DFT results

compound	case	functional	remark	electronic energy of the triplet relative to the singlet [eV]
gaseous IrMeCl3⁻	singlet, anion of: trichloro(methyl)iridium	r2SCAN-D4//ωB97X-D3(BJ)	a ground state's spin is unsure	-0.10
gaseous ReOF4⁻	singlet, anion of: tetrafluorooxorhenium	r2SCAN-D4//ωB97X-D3(BJ)	-	0.17
gaseous TeOCl⁻	singlet, anion of: chlorooxotellurium	ωB97M-V//ωB97X-D3(BJ)	a ground state's spin is unsure	0.13
gaseous ScF	name: scandium monofluoride	r2SCAN-D4//ωB97X-D3(BJ)	-	0.00
gaseous HfCpBr2⁻	singlet, anion of: dibromo(cyclopentadienyl)hafnium	ωB97M-V//ωB97X-D3(BJ)	a ground state's spin is unsure	0.07
gaseous Mo(O)EtCl	name: chloro(ethyl)oxomolybdenum	B2GP-PLYP-D3(BJ)//ωB97X-D3(BJ)	a ground state's spin is unsure	0.07
gaseous Ti(OiPr)3⁻	singlet, anion of: triisopropoxotitanium	r2SCAN-D4//ωB97X-D3(BJ)	-	0.23
gaseous PtS2	name: platinum disulfide	r2SCAN-D4//ωB97X-D3(BJ)	-	0.51
gaseous Cu(OAc)2⁺	singlet, cation of: bis(acetato)copper	ωB97M-V//ωB97X-D3(BJ)	-	0.67
gaseous Co(SiH3)(CO)3	name: tricarbonyl(silyl)cobalt	B2GP-PLYP-D3(BJ)//ωB97X-D3(BJ)	-	2.28
gaseous NCl2⁺	singlet, cation of: nitrogen dichloride	ωB97M-V//ωB97X-D3(BJ)	-	0.57
gaseous WSF2	name: difluorosulfidotungsten	ωB97M-V//ωB97X-D3(BJ)	-	0.28
gaseous Rh(N2)⁻	singlet, anion of: (dinitrogen)rhodium	PBE0-D3(BJ)//ωB97X-D3(BJ)	-	0.28
gaseous NbO2⁻	singlet, anion of: niobium dioxide	PBE0-D3(BJ)//ωB97X-D3(BJ)	-	0.15
gaseous Ru(CO)2(PH3)	name: dicarbonyl(phosphine)ruthenium	r2SCAN-D4//ωB97X-D3(BJ)	-	0.29
gaseous Co(SiCl3)(CO)3	name: tricarbonyl(trichlorosilyl)cobalt	B2GP-PLYP-D3(BJ)//ωB97X-D3(BJ)	-	1.71